Calculated properties

Formula & Symmetry & Method & Remark & Density of states within about 0.4 eV of the Fermi level [states/eV per atom] \\
\hline
CuZnO$_{2}$ & P3m1 & PBE & doubtful & 0.707 \\